Computed values

According to optB88-vdW, AgAuAsPO4 in Pm (remark: doubtful: it includes the strain energy of another functional's geometry) has a mixing energy relative to AgAuP2O4 and AgAuAs2O4 in the Pm structure of 20.37 meV atom⁻¹.